Formula & Space group & Method & Result \\
\hline
VOBr2 & Immm & HSE06 & calculated band gap 1.46 eV \\
Pb3O4 & Pbam & r²SCAN & electron effective mass for density of states calculations 0.958 m_e; m*_e along the lightest axis 0.559 m_e; electron effective mass in the heaviest direction 0.79 m_e; interband spacing to the next-higher band at the electron band edge 0.00 eV; valence-band DOS effective mass 0.584 m_e; smallest principal effective mass of holes 0.45 m_e \\
Ba2Ca2P2O & I4/mmm & r²SCAN+rVV10 & crystal density 4.04 g cm⁻³; energy above the lowest-energy combination of other phases -67 meV atom⁻¹; cohesive energy 4.63 eV per atom \\
lithium platinum hydride (Li3Pt3H4) & P-3m1 & r²SCAN & atomic volume 9.6 A^3/atom \\